Computed values

We ran transition-state theory on HSE06-D3(BJ)//r2SCAN+rVV10 on the reaction [C6H4FN]H* + Hf(NMe2)4 → [C6H4FN]Hf(NMe2)3* + HNMe2 (Hf(NMe2)4 = tetrakis(dimethylamido)hafnium) at a full inhibitor layer of FC6H4NH2 (bound by FC6H4NH2 + OH* → C6H5NF* + H2O; 3.3 per nm²) on a-HfO$_{2}$ (6.7 OH/nm²) (1.19 nm² cell, gas at 10 Pa) (remark: not checked against measurements; an unconfirmed saddle; one patch of a glass that a learned potential made; other bonds change too; with estimated vibrations) and found that its log10 k$_{fwd}$ (k$_{fwd}$ in s⁻¹, adsorbed reactant) at 250 °C is 0.0.

When bis(cyclopentadienyl)ruthenium adsorbed on alpha-cristobalite SiO$_{2}$(101) with a surface Cl concentration of 4.9 atoms nm⁻² (1.63 nm² cell, gas at 10 Pa) is calculated with transition-state theory on r2SCAN+rVV10 (remark: not checked against measurements), the log10 of the equilibrium fractional coverage by the intact molecule at 250 °C, ignoring reactions is -8.4.

We ran r2SCAN+rVV10 on tetrakis(ethylmethylamido)hafnium adsorbed on bare WC(0001) with an outermost W layer (0.88 nm² cell) (remark: a lower, reacted state exists; crowded by its periodic images) and found that its change in surface dipole moment per simulation cell upon adsorption (positive when its positive end faces outward) is 1.05 e Å, its work function change upon adsorption is -2.16 eV, its adsorption-energy ZPE correction is -0.01 eV and its harmonic ΔS of adsorption at 250 °C and 1 bar is -314 J/(mol K).

When the reaction Ru(acac)(CO)2* + H2 → RuH(CO)2* + Hacac on amorphous WO3 with 4.1 OH per nm² (a model of tungsten's native oxide), carrying the product of O-H* + Ru(acac)2(CO)2 → O-Ru(acac)(CO)2* + Hacac (1.46 nm² cell, gas at 10 Pa) is calculated with transition-state theory on r2SCAN+rVV10 (remark: not checked against measurements; a lower path may exist; one patch of a glass that a learned potential made; the precursor's own reaction is doubtful), the log10 of the net turnover frequency in s⁻¹ at 150 °C, neglecting competing reactions is -14.9, the log10 of the net turnover frequency in s⁻¹ at 250 °C, neglecting competing reactions is -11.7, the log10 of the net turnover frequency in s⁻¹ at 350 °C, neglecting competing reactions is -9.5 and the log10 of the net turnover frequency in s⁻¹ at 450 °C, neglecting competing reactions is -7.8.

When the reaction [C4H9S]* + Mo(CO)6 → [C4H9S]Mo(CO)5* + CO at a full inhibitor layer of butanethiol (bound by BuSH → C4H9S* + ½ H2; 5.9 per nm²) on bare Mo(110) surface (1.54 nm² cell) is calculated with rev-vdW-DF2//r2SCAN+rVV10 (remark: not checked against measurements; a structure isn't fully relaxed; from a constrained structure, not a true saddle), the apparent activation energy relative to the separated reactants is 4.95 eV and the surface reaction barrier starting from the adsorbed state is 5.26 eV.

We ran transition-state theory on rev-vdW-DF2//r2SCAN+rVV10 on the reaction Mn(iPr-amd)2 → C16H33MnN4* + H* (by C-H scission; Mn(iPr-amd)2 = bis(N,N'-diisopropylacetamidinato)manganese) on bare Cu(111) surface (1.48 nm² cell, gas at 10 Pa) (remark: this method missed its lab check on sticking probabilities; crowded by its periodic images; the adsorbed molecule has a nearly broken bond; with estimated vibrations) and found that its Arrhenius activation energy of the reaction from the adsorbed state at 250 °C is 1.09 eV and its log10 k$_{fwd}$ (k$_{fwd}$ in s⁻¹, adsorbed reactant) at 250 °C is 4.6.

We ran rev-vdW-DF2//r2SCAN+rVV10 on the reaction Ru(dmbd)(CO)3 → Ru(dmbd)(CO)2* + CO* (Ru(dmbd)(CO)3 = tricarbonyl(2,3-dimethylbutadiene)ruthenium) on pristine NiSi(010) in the Pnma setting, where b is the smallest lattice parameter (1.13 nm² cell) (remark: r2SCAN+rVV10 missed its lab check on barriers; the slab has a lower form) and found that its apparent activation energy relative to the separated reactants is -1.37 eV.

When the reaction Mo(PhEt)(PhEt·H)* + H2 → MoH(PhEt)(PhEt·H)* + H* (with that H on an atom that held the fragment) on β-Si3N4(0001) with 6.0 OH and 6.0 NH per nm², carrying the product of O-H* + Mo(PhEt)2 → O-Mo(PhEt)(PhEt·H)* (1.50 nm² cell) is calculated with optB88-vdW//r2SCAN+rVV10 (remark: not checked against measurements; a lower path may exist; the reference surface relaxed to a lower form; the slab has a lower form; the surface rearranged as it relaxed), the surface reaction barrier starting from the adsorbed state is 0.89 eV and the apparent activation energy relative to the separated reactants is 0.79 eV.